According to ωB97X-D3(BJ), gaseous WOCl4(NCMe) (name: (acetonitrile)tetrachlorooxotungsten) has a bond angle ∠(Cl–W–O) of 99 degrees and a bond angle ∠(N–W–O) of 180 degrees.